First-principles data

Calculations on Hf2TiMoSi2 (#11) (-2.4% biaxial strain in the (010) plane) with DFT-PBE yield a lattice parameter a of 6.769 Å, a b-axis lattice constant of 3.669 Å, a unit-cell parameter c of 8.046 Å, a density ρ of 9.257 g/cc, a mean nearest-neighbor separation of 2.609 Å and a minimum first-shell coordination distance d_min of Hf of 2.717 Å.